Computed values

With WC, we obtain for wurtzite InP in P63mc ((0001) in-plane biaxial strain of +1%) an energy relative to the unstrained cell of 2.179 meV/atom and a mean in-plane stress, positive in tension of 1.340 GPa.
Calculations on Al2CdHfO6 in P-3m1 ((0001) in-plane biaxial strain of +1.5%) with r2SCAN yield a calculated band gap of 2.33 eV.
With PBE, we obtain for a freestanding sheet of MoSSe a lowest optical phonon at the zone centre (negative if imaginary) of 148.2 cm⁻¹.
With PET-OMat-S (machine-learned potential), we obtain for Cu4In3Sn in Pmm2 (+1% uniaxial strain along [100]) an energy relative to the unstrained cell of 0.358 meV/atom and a uniaxial stress, positive in tension of 0.597 GPa.
Calculations on AgInTi2 in P4mm (+1% axial strain in the [100] direction) with PBE yield a density of states within about 0.2 eV of the Fermi level of 0.926 states/eV per atom and a mean Fermi velocity of 2.717 10⁵ m/s.
Calculations on GeSi5Sn2 in P-42m with LDA (remark: doubtful) yield an electron effective mass of 0.13 m_e.
Calculations on HfSe8Zr3 in Pmmm with r2SCAN (remark: doubtful) yield a density of states within about 0.4 eV of the Fermi level of 0.288 states/eV per atom.
Calculations on SnGeS2 in R3m with HSE06@PBE yield a calculated smallest direct gap of 0.464 eV.
Calculations on La3Ni2Sn7 in Cmmm with PBE yield a lattice constant a of 4.654 Å, a lattice constant b of 27.83 Å and a lattice constant c of 4.648 Å.
With PBEsol, we obtain for Si2Sn in P3m1 a bulk modulus of 69 GPa.
With PBEsol, we obtain for lithiophilite (LiMnO4P) (remark: not the ground state) a calculated band gap of 1.97 eV.
With r2SCAN, we obtain for GeO7SiY2 in C2/m (-3% axial strain in the [100] direction) (remark: doubtful) a hole mass (harmonic mean over directions) of 3.443 m_e.